Computed values

## hexagonal SiC [#186], Be dopant on the Si sublattice at the C core of the 90° Shockley partial on the basal plane, 4H polytype, Burgers vector 1/3⟨1-100⟩, line along ⟨11-20⟩, glide plane (0001), core structure: glide set, with the double-period reconstruction, one defect per 12.3 Å of line
DFT (r2SCAN) results
remark: not checked against measurements
ε(0/-1) − E_VBM,bulk at the core: 0.80 eV
ε(-1/-2) − E_VBM,bulk at the core: 1.64 eV
Fermi level above the bulk VBM at which the defect in the bulk changes between charge states 0 and -1: 0.14 eV
Fermi level above the bulk VBM at which the defect in the bulk changes between charge states -1 and -2: 0.81 eV